{"compound": "Mn3O12Se4", "space_group": "P2_1/c", "method": "r2SCAN+U", "energy of formation [eV per atom]": -1.3}